Calculated properties

We ran HSE06 on r2SCAN geometries on an O atom (bonded to 1 Ga and 2 Zn; 3.24 Å from the defect) at an O vacancy holding one H (charge -1; as H on metal; the missing O was bonded to 1 Ga and 2 Zn; nearest metals Zn at 1.3 Å, Zn at 2.0 Å, Ga at 2.7 Å, Ga at 3.2 Å and Ga at 3.4 Å) in amorphous Ga-Zn oxide (Ga:Zn = 1:2) (remark: such values missed their lab check; a learned potential made the glass; metals trap two of the electrons, and in HSE06 such forms are almost never as stable as charge +1; the sign means little, as η is near 1) and found that its quadrupole coupling C_Q of ¹⁷O is 4.97 MHz. When breakdown of Al(CH3)3F already adsorbed on Al/Ru-terminated RuAl(110) into Al(CH3)2F* and CH3* is calculated with harmonic transition-state theory on optB88-vdW//rev-vdW-DF2 (remark: the same calculation in rev-vdW-DF2 missed its lab check on barriers; a bond is so stretched that an adsorbate may be little more than its pieces), the log10 of the forward rate constant in s⁻¹ (200 °C) is 12.3, the log10 of the forward rate constant in s⁻¹ (300 °C) is 12.5 and the log10 of the forward rate constant in s⁻¹ (400 °C) is 12.6. We ran r2SCAN meta-GGA on cleavage through a sheet of Nb on Mo sites in the (100) plane of Mo [No. 229] (2.52 Nb atoms/nm² (1 per 4 primitive in-plane cells), charge-neutral supercell, cleavage plane between atomic layers 1.58 Å apart, Nb in the crystal prior to cleavage) (remark: may be of another magnetic state; r2SCAN probably overstates the clean faces' magnetism) and found that its Bader charge of Nb is 0.66 e, its shortest Nb-Mo distance is 2.747 Å and its expansion normal to the sheet is 0.03 Å. When the reaction Si-O + H2 → Si-H + H-O of one molecule with one Si-O bond in vitreous La2Si2O7 (for cleavage of one typical Si–O bond of length 1.63 Å, Si center bound to 4 O, departing O bound to 1 Si and 2 La, angles at O of 103° and 134° to the bond) is calculated with r2SCAN+rVV10 (remark: this method missed its lab check on reaction energies; a learned potential made the glass; other bonds change too; the search is unsure in glasses with a metal), the free energy of reaction (each gas at 1 bar, 25 °C) is 2.70 eV, the free energy of reaction (each gas at 1 bar, 400 °C) is 3.17 eV and the free energy of reaction (each gas at 1 bar, 900 °C) is 3.81 eV.